formula  space group  system  theory  result
BiNbO4  P2/c  temperature: 300  Boltzmann equation in PET-OMAD (on a structure that the potential relaxed and DFT didn't)  phonon mean free path at 50% cumulative lattice thermal conductivity at room temperature (BTE, machine-learning potential) 3.6 nm
ScGaSe2S  Pmn21  temperature: 300  Boltzmann equation in PET-OMAD (on a structure that the potential relaxed and DFT didn't)  phonon mean free path at 50% cumulative lattice thermal conductivity at room temperature (BTE, machine-learning potential) 34.0 nm
half-Heusler LiCdAs  F-43m  temperature: 300, grain: 50  Boltzmann equation in PET-MAD (on a structure that the potential relaxed and DFT didn't)  phonon mean free path at 50% cumulative lattice thermal conductivity at room temperature (BTE, machine-learning potential) 148.3 nm; direction-averaged κ_L for 50 nm grains at room temperature from the phonon BTE with an MLIP 2.2 W/m-K
KNaO  P4/nmm  temperature: 300  Boltzmann equation in PET-MAD (on a structure that the potential relaxed and DFT didn't)  phonon mean free path at 50% cumulative lattice thermal conductivity at room temperature (BTE, machine-learning potential) 1.6 nm
uranyl selenite  P21/m  temperature: 300  Boltzmann equation in PET-OMat, on a structure that the potential relaxed and DFT didn't  phonon mean free path at 50% cumulative lattice thermal conductivity at room temperature (BTE, machine-learning potential) 9.7 nm
NaLiRe2N4  P-3m1  temperature: 300  Boltzmann equation in PET-MAD (on a structure that the potential relaxed and DFT didn't)  phonon mean free path at 50% cumulative lattice thermal conductivity at room temperature (BTE, machine-learning potential) 60.8 nm
Rb2LiSbTe4  I-42m  temperature: 300  Boltzmann equation in PET-MAD (on a structure that the potential relaxed and DFT didn't)  phonon mean free path at 50% cumulative lattice thermal conductivity at room temperature (BTE, machine-learning potential) 6.5 nm
PbBi2Te4  R-3m  temperature: 300  Boltzmann equation in PET-MAD (on a structure that the potential relaxed and DFT didn't)  phonon mean free path at 50% cumulative lattice thermal conductivity at room temperature (BTE, machine-learning potential) 19.8 nm
CrVO4-type indium phosphate  -  temperature: 300  Boltzmann equation in PET-MAD (on a structure that the potential relaxed and DFT didn't)  phonon mean free path at 50% cumulative lattice thermal conductivity at room temperature (BTE, machine-learning potential) 36.0 nm
SrBi2Te4  R-3m  temperature: 300  Boltzmann equation in PET-MAD (on a structure that the potential relaxed and DFT didn't)  phonon mean free path at 50% cumulative lattice thermal conductivity at room temperature (BTE, machine-learning potential) 31.9 nm
SrTiB2O6  R-3  temperature: 300  Boltzmann equation in PET-MAD (on a structure that the potential relaxed and DFT didn't)  phonon mean free path at 50% cumulative lattice thermal conductivity at room temperature (BTE, machine-learning potential) 16.0 nm
post-perovskite calcium stannate  -  temperature: 300  Boltzmann equation in PET-MAD (on a structure that the potential relaxed and DFT didn't)  phonon mean free path at 50% cumulative lattice thermal conductivity at room temperature (BTE, machine-learning potential) 23.9 nm